{"formula": "α-quartz SiO₂(0001) with a silanol number of 9.7 OH/nm² (all geminal)", "case": "etch step (*O)2SiF2 + Cl2(g) → (*O)SiClF2 + *OCl (Cl2 breaking the Si-O back bond), 1.44 nm² cell", "xc": "HSE06-D3(BJ)//r2SCAN+rVV10", "calculated energy gap E_g of the thin slab with its surface states prior to the reaction [eV]": 7.41, "HOMO level of the slab before the etch step (E_vac = 0) [eV]": -9.11, "lowest unoccupied level of the slab relative to the vacuum level before reaction [eV]": -1.70, "calculated energy gap E_g of the thin slab with its surface states at the transition state [eV]": 5.04}
{"formula": "low-density a-InGaZnO₄ model with ρ = 5.53 g·cm⁻³", "case": "Zn atom (neighbours O at 1.96, 1.97, 2.02 and 2.09 Å; nearest metal Ga at 3.11 Å), defect-free, quenched sample 7", "xc": "LAK ΔSCF on r2SCAN geometries", "remark": "not checked against measurements; a learned potential made the glass", "Zn 2p chemical shift in binding energy, referenced to the average of all Zn sites in the defect-free film [eV]": 0.09}
{"formula": "bond scission of adsorbed NH₂N that gives NHN* and H* on ruthenium (101̄5)", "xc": "harmonic transition-state theory on RPBE//rev-vdW-DF2", "log10 of the forward rate constant in s⁻¹ at 200 °C": 6.8, "log10 of the forward rate constant in s⁻¹ at 300 °C": 7.9, "log10 of the forward rate constant in s⁻¹ at 400 °C": 8.7, "log10(k_rev/s⁻¹) at 300 °C, per site at unit coverages": -0.4}
{"formula": "polar o-phase (Pca21) HfO₂ (011) film with 6 layers of metal ions and vacuum on both sides", "case": "polar axis c, bare", "xc": "one-shot HSE06 on r2SCAN+rVV10 orbitals and geometries", "remark": "not checked against measurements; includes the effect of the field from its faces' net charge; it may have no barrier to the lower form; only metastable", "surface excess energy per unit area relative to the parent crystal, averaged over both sides [J/m^2]": 1.802, "ΔE_tot w.r.t. the bulk P21/c phase [meV per cation]": 768.1}